First-principles data

Task: estimate the PBEsol on r2SCAN+rVV10 geometries result for a free-standing (011) film of 8 cation layers cut from polar orthorhombic (Pca21) ZrO2 (polar axis c, with 3 H2O taken up on each face and 1 × (H⁺ taken off on the positive face and H⁺ added on the negative face) per 38 Å² cell) (remark: not checked against measurements; some molecules are loosely bound and turn easily; sensitive to the arrangement of H).
Answer: vacuum level of the positively polarized surface relative to the negatively polarized surface -0.27 eV